Computed values

Formula & Theory & Remark & Result \\
\hline
AgMg(110)/HfO$_{2}$($\bar{1}$11) (baddeleyite type) & r2SCAN+rVV10 & this method failed a lab check: a work of adhesion's change between two substrates & interface separation energy 0.92 J m⁻²; min(W$_{sep}$, 2γ_metal) 0.92 J m⁻²; Young–Dupré contact angle 99 degrees \\
Pmn2$_{1}$ Cu$_{2}$CdSiSe$_{4}$(010)/Cmcm AgCuS(100) interface & r2SCAN+rVV10 & - & work of separation per unit area 0.47 J m⁻²; minimum distance across the interface d$_{min}$ 2.31 Å; interface dipole barrier -0.26 eV \\
I$\bar{4}$2d MgGeAs$_{2}$(001) deposited on F$\bar{4}$3m InP(100) & HSE & not checked against measurements & valence-band edge of MgGeAs$_{2}$ above that of InP 0.24 eV; conduction-band edge of MgGeAs$_{2}$ above that of InP 0.38 eV \\
Rh(111)/ZrO$_{2}$(001) (tetragonal zirconia type) & r2SCAN+rVV10 with HSE06 band edges & - & barrier height Φ$_{Bn}$ 1.81 eV \\
Pnma YScO$_{3}$(001)/R$\bar{3}$m CaCN$_{2}$(11$\bar{2}$0) interface & r2SCAN+rVV10 & - & work of separation per unit area 1.47 J m⁻²; minimum distance across the interface d$_{min}$ 2.15 Å; interface dipole barrier 0.99 eV \\
P6$_{3}$/mmc Ti$_{2}$GaN(10$\bar{1}$0) contact on I4$_{1}$/amd ZrSiO$_{4}$(100) & r2SCAN+rVV10 with HSE06 band edges & this method failed a lab check: a barrier's change between two metals on one substrate & barrier height Φ$_{Bn}$ 1.35 eV; barrier height Φ$_{Bp}$ 5.14 eV \\
a-SiO$_{2}$/InAlAs$_{2}$ interface & r2SCAN with hybrid band edges & a learned potential made the glass; this method failed its lab check & conduction band offset (SiO$_{2}$ relative to InAlAs$_{2}$) 3.453 eV; valence band offset (barrier for holes) 5.015 eV \\
crystalline AlMo deposited on a-ZrO$_{2}$, with 4.5 interfacial O atoms per nm² & r²SCAN & a learned potential made the glass; this method failed its lab check & WF_eff 3.759 eV \\